compound, space group, system, functional, result
Cs2MnH6, Fm-3m, -, GGA-PBEsol, electron effective mass 2.80 mₑ
SiGe, P1, "Al substituting for Si (site 3 of 4), 1 in 16", GGA-PBE, a 3.998 Å; cell length b 6.526 Å; c lattice constant 7.409 Å; avg. dopant–NN distance (4 neighbors) 2.468 Å; volume change per atom 0.612 %